At the r2SCAN+rVV10 level, a surface Ta atom (bonded to H and 5 N; 0.5 Å below the adsorbate-free surface's top heavy atom; one of 3 alike) beside reacted trisilylamine (split into SiH2 (on N and Ta), 3 × H (on Ta) and H4NSi2 (on N and Ta)) on clean, distorted cubic TaN(100) surface (coverage 0.65 per nm²) (remark: the thin slab distorts; the surface is metastable, as it has a lower form; other products may be lower) shows a bond length Ta-H of 1.78 Å, a shortest bond length Ta-N of 2.19 Å and a longest bond length Ta-N of 2.39 Å.